{"formula": "monoclinic La2Co2SnGeC", "sg": "Cm", "xc": "r2SCAN", "d_NN(Co–C) [Å]": 1.72, "d_NN(Co–Ge) [Å]": 2.40, "d_NN(Co–Sn) [Å]": 2.52, "d_NN(La–C) [Å]": 2.75}
{"formula": "rhombohedral La-Au-Zn compound La2AuZn16", "sg": "R3m", "xc": "r2SCAN", "shortest Zn–Zn bond length [Å]": 2.58, "d_NN(Au–Zn) [Å]": 2.68, "d_NN(La–Zn) [Å]": 3.14, "d_NN(La–Au) [Å]": 3.15}
{"formula": "tetragonal ordered BaBr1.5Cl0.5", "sg": "P-4m2", "xc": "r2SCAN+rVV10", "d_NN(Ba–Br) [Å]": 3.25, "d_NN(Ba–Cl) [Å]": 3.25}
{"formula": "tetragonal yttrium platinum tin silicide (Y2Pt4SnSi3)", "sg": "P-4m2", "xc": "r2SCAN", "d_NN(Pt–Si) [Å]": 2.35, "d_NN(Pt–Sn) [Å]": 2.61, "d_NN(Y–Si) [Å]": 3.15}
{"formula": "Hf3Rh2Pd2", "sg": "C2/m", "xc": "r2SCAN", "d_NN(Hf–Rh) [Å]": 2.67, "d_NN(Hf–Pd) [Å]": 2.68}
{"formula": "monoclinic K2(NH3)H2", "sg": "Cm", "xc": "r2SCAN+rVV10", "d_NN(N–H) [Å]": 1.02, "shortest H–H bond length [Å]": 1.75, "d_NN(K–H) [Å]": 2.67}
{"formula": "Ag3TeSe2", "sg": "P21/m", "xc": "r2SCAN+rVV10", "d_NN(Ag–Se) [Å]": 2.56, "d_NN(Te–Se) [Å]": 2.69, "d_NN(Ag–Te) [Å]": 2.74}
{"formula": "K4FeNp3O12", "sg": "Im-3m", "xc": "r2SCAN", "d_NN(Np–O) [Å]": 1.98, "d_NN(Fe–O) [Å]": 2.21, "d_NN(K–O) [Å]": 2.96}
{"formula": "tetragonal Ti-W-Fe compound Ti5WFe4", "sg": "P4/mmm", "xc": "r2SCAN", "d_NN(Ti–Fe) [Å]": 2.55, "d_NN(Ti–W) [Å]": 2.73}
{"formula": "monoclinic potassium erbium yttrium oxide (K3ErY2O6)", "sg": "C2/m", "xc": "r2SCAN", "d_NN(Er–O) [Å]": 2.28, "d_NN(Y–O) [Å]": 2.30, "d_NN(K–O) [Å]": 2.77}
{"formula": "tetragonal Ti-Cu compound TiCu2", "sg": "I4/mmm", "xc": "r2SCAN", "shortest Cu–Cu bond length [Å]": 2.53, "d_NN(Ti–Cu) [Å]": 2.62}
{"formula": "monoclinic Rb(O2)3", "sg": "C2/c", "xc": "r2SCAN", "shortest O–O bond length [Å]": 1.24, "d_NN(Rb–O) [Å]": 3.03}
{"formula": "monoclinic Ba6Bi2SbI3", "sg": "C2/m", "xc": "r2SCAN+rVV10", "d_NN(Ba–Sb) [Å]": 3.43, "d_NN(Ba–Bi) [Å]": 3.46, "d_NN(Ba–I) [Å]": 3.71}
{"formula": "tetragonal scandium cobalt indium carbide (Sc2CoInC)", "sg": "P4/mmm", "xc": "r2SCAN", "d_NN(Co–C) [Å]": 1.92, "d_NN(Sc–C) [Å]": 2.29, "d_NN(Sc–In) [Å]": 2.99}
{"formula": "triclinic C19H15O2P", "sg": "P-1", "xc": "r2SCAN+rVV10", "d_NN(H–O) [Å]": 1.01, "d_NN(C–H) [Å]": 1.08, "d_NN(C–O) [Å]": 1.23, "shortest C–C bond length [Å]": 1.39, "d_NN(C–P) [Å]": 1.83}
{"formula": "tetragonal copper gallium rhodium oxide (CuGaRhO4)", "sg": "P4122", "xc": "r2SCAN+U", "d_NN(Cu–O) [Å]": 1.99, "d_NN(Ga–O) [Å]": 1.99, "d_NN(Rh–O) [Å]": 2.03}
{"formula": "Ni2PdGe4", "sg": "R-3m", "xc": "r2SCAN", "d_NN(Ni–Ge) [Å]": 2.37, "d_NN(Ni–Pd) [Å]": 2.57}
{"formula": "orthorhombic barium strontium manganese selenide (BaSrMnSe3)", "sg": "Cmcm", "xc": "r2SCAN+rVV10", "d_NN(Mn–Se) [Å]": 2.49, "d_NN(Sr–Se) [Å]": 3.06, "d_NN(Ba–Se) [Å]": 3.33}
{"formula": "C12H32N2O9", "sg": "C2", "xc": "r2SCAN+rVV10", "d_NN(H–O) [Å]": 0.97, "d_NN(H–N) [Å]": 1.03, "d_NN(C–H) [Å]": 1.09, "d_NN(C–O) [Å]": 1.26}
{"formula": "monoclinic cesium rubidium thallium iodide (Cs3RbTl2I6)", "sg": "C2/m", "xc": "r2SCAN+rVV10", "d_NN(Tl–I) [Å]": 3.54, "d_NN(Rb–I) [Å]": 3.62, "d_NN(Cs–I) [Å]": 3.76}
{"formula": "Tl2CuMnCl6", "sg": "I4/m", "xc": "r2SCAN+U", "d_NN(Cu–Cl) [Å]": 2.31, "d_NN(Mn–Cl) [Å]": 2.43, "d_NN(Tl–Cl) [Å]": 3.33}
{"formula": "orthorhombic Sr5Si2As6", "sg": "Pbam", "xc": "r2SCAN+rVV10", "d_NN(Si–As) [Å]": 2.34, "d_NN(Sr–As) [Å]": 3.05}
{"formula": "monoclinic AgPd(SO4)2", "sg": "C2/m", "xc": "r2SCAN", "d_NN(S–O) [Å]": 1.45, "d_NN(Pd–O) [Å]": 2.06, "d_NN(Ag–O) [Å]": 2.39}
{"formula": "tetragonal Mo-Fe-Pt compound Mo2FePt", "sg": "P4/mmm", "xc": "r2SCAN", "d_NN(Mo–Fe) [Å]": 2.62, "shortest Pt–Pt bond length [Å]": 2.72}